r2SCAN+U predicts that MgMnSbO6 [P-31c] has a nearest neighbours (Mn–O) of 1.89 Å, a nearest neighbours (Sb–O) of 1.98 Å and a nearest neighbours (Mg–O) of 2.12 Å.